Simulation summary

Zn at the coincidence interface of Mo(110) with Ru(0001) (substituting for Mo 1.2 Å from the interface plane, one solute atom per 1.05 nm², matched at 15:16 surface cells, rotated by 24.7°, Ru strained by 3% and 0.9%) was studied in DFT-r2SCAN (remark: not checked against measurements; an idealized interface, with no sites tried inside the Ru), where its segregation energy relative to a substitutional site in bulk Mo (negative = favorable segregation) equals -0.31 eV.
Within DFT-r2SCAN, Y at the Σ17 (530)[001] symmetric tilt grain boundary in bcc Mo (substituting on the most compressed Mo site, one solute atom per 0.87 nm²) (remark: this method missed its lab check) is found to have a segregation energy relative to a substitutional site in bulk Mo (negative = favorable segregation) of 0.14 eV.
Pd at the Mo(110)/TaN(0001) coincidence interface with Ta-terminated WC-type TaN (A = 1.05 nm² per solute, coincidence lattice of 15:14 surface meshes, azimuthal rotation 0.4°, TaN strained by 1.4% and -0.7%) was studied in RPBE (remark: not checked against measurements; an idealized interface, with no sites tried inside the TaN), where its minimum segregation energy over all sites, relative to a substitutional site in bulk Mo (negative if bound) equals -0.67 eV.